First-principles data

the reaction SiH2F* → SiHF* + H* on Co/Si-terminated CoSi(100) by r²SCAN+rVV10//rev-vdW-DF2 (remark: the same calculation in rev-vdW-DF2 missed its lab check; the slab's lower magnetic state isn't used) → barrier height from the adsorbed reactant to the transition state 0.27 eV